{"compound": "K2 Pt1 Te2", "space_group": "Immm, No. 71", "method": "r2SCAN", "volume per atom [A^3/atom]": 33}
{"compound": "Ba3Sb2O", "space_group": "Pbam", "method": "diffusion Monte Carlo on cohesion (with LDA's fixed nodes, against r2SCAN)", "DMC correction to the cohesive energy [eV atom⁻¹]": -0.09}